First-principles data

At the GAM level, HfOP3Zr3 (Immm) (remark: doubtful: it includes the strain energy of another functional's geometry) shows a formation energy referenced to the Cmmm phases of Zr4P3O and Hf4P3O of -3.044 meV atom⁻¹.